crystal; space group; system; lab value; theory; remark; result
MoFePtNi intermetallic; I-4m2; (100)-oriented surface, 5.4 Å thin film; -; DFT (PBEsol); doubtful; net magnetic moment μ 0.45 μ_B/atom
BaPt2Zn2 intermetallic; I4/mmm; (100)-oriented surface, 10.8 Å thin film; -; r²SCAN+SOC; -; surface energy 0.96 J m-2
Ga3SiCN3; Pm; -; -; DFT (PBEsol); -; θ_D^el 707.0 K
hafnium zirconium gallium oxide Hf5ZrGa2O2; Amm2; -; -; hybrid DFT (HSE06); -; calculated E_gap 0.00 eV
Ga7AlN5P3; Pm; neutral Ga vacancy (site 1 of 7), 32-atom cell; -; DFT (PBEsol); doubtful: the moment doesn't fit the electron count, so bands are partly filled on this k-mesh; "cell spin magnetic moment 0.612 Bohr magnetons; largest local spin magnetic moment μ_spin 0.281 Bohr magnetons"
BaMgZn2Ga2 intermetallic; P-3m1; (11-20)-oriented surface, 6.6 Å thin film; -; DFT (PBEsol); -; DOS near E_F (about ±0.2 eV) 0.386 states/eV per atom
palladium silver thallium chloride PdAgTl2Cl6; Fm-3m; point defect Pb(Tl), 1/8 substitution; -; DFT (PBEsol); -; DOS near E_F (about ±0.4 eV) 0.242 states/eV per atom
Pb4Sn2S2TeSe3; Amm2; -; -; EV93; -; harmonic mean of the directional hole effective masses 0.366 m₀
L21 Co2MnGa; -; -; ordered moment = 3 μB (L21, for Mn); r²SCAN+rVV10; -; "DOS near E_F (about ±0.4 eV) 0.763 states/eV per atom; spin polarisation in the vicinity of the Fermi level 11.38 %; largest local spin magnetic moment μ_spin 2.975 Bohr magnetons"
NiCu intermetallic; R-3m; -; -; DFT (PBEsol); -; "DOS near E_F (about ±0.2 eV) 1.107 states/eV per atom; ⟨v_F⟩ 2.695 10⁵ m/s; spin polarisation in the vicinity of the Fermi level -59.23 %; largest local spin magnetic moment μ_spin 0.415 Bohr magnetons"
cadmium mercury zinc selenide Cd3Hg2ZnSe6; Pm; point defect As(Se) (site 5 of 6), 1/12 substitution; -; r²SCAN+D3(BJ); doubtful: the moment doesn't fit the electron count, so bands are partly filled on this k-mesh; "cell spin magnetic moment 0.524 Bohr magnetons; largest local spin magnetic moment μ_spin 0.140 Bohr magnetons"
titanium tin selenide TiSnSe4; P-3m1; point defect Sb(Sn), 1/6 substitution; -; DFT-LDA; doubtful: it includes the strain energy of another functional's geometry; substitution energy 0.67 eV